Calculated properties

crystal, space group, theory, result
Hf3V8Mo, P3m1, r2SCAN, energy of formation 0.0 eV per atom
Ti₂NbZnC, "P4/mmm, #123", r2SCAN, nearest neighbours (Ti–C) 2.07 Å; nearest neighbours (Nb–C) 2.15 Å; nearest neighbours (Nb–Zn) 2.92 Å
AgAuZn4, C2/m, r2SCAN, unscreened plasma energy of free electrons 8.70 eV; least unscreened plasma energy over polarisations 8.62 eV; lowest plasmon 10.40 eV; plasmonic quality −ε1/ε2 at 633 nm 1.0; sunlight absorbed by an opaque piece 21 %; daylight through a 10 nm film 19 %
FeCoAlB₂, "Amm2, #38", r2SCAN, states at the Fermi level 0.43 per eV per atom
Y2AsSe, R-3m, r2SCAN, interband ε2 (3 eV) 6.0; interband ε2 (5 eV) 8.1
BaSrZn3, Cmcm, r2SCAN+rVV10, colour CIELAB (L*) 86; colour CIELAB (a*) -1; colour CIELAB (b*) 9; colour CIELAB (C*) 10
LiTl(CO₃)₂, "R-3, #148", r2SCAN, mean electron mass 1.00 electron masses
wurtzite CoO, P63mc, r2SCAN+U, mean Bader charge (Co) 1.31 e; mean Bader charge (O) -1.31 e
Ta₂O₃(TeO₃)₂, "P2₁/c, #14", r2SCAN + spin-orbit coupling, valence spin splitting 0.00 meV; valence spin splitting coefficient α 0.00 eV Å; conduction spin splitting 0.00 meV; conduction spin splitting coefficient α 0.00 eV Å
CsTa₄S₈, "R-3m, #166", r2SCAN+rVV10, states at the Fermi level per eV per atom of its element (Ta 5d) 1.39; states at the Fermi level per eV per atom of its element (S 3p) 0.19
Na₂UO₂Cl₄, "C2/m, #12", r2SCAN+rVV10, field gradient Vzz (O) 0.92 ×10²¹ V/m²; field gradient's asymmetry (O) 0.05; quadrupole coupling size (O) 0.567 MHz; highest NQR line (O) 0.170 MHz; field gradient Vzz (Cl) -5.77 ×10²¹ V/m²; field gradient's asymmetry (Cl) 0.85
PuGeF₇, "P2₁, #4", r2SCAN+U, site moments (Pu) 4.39 μB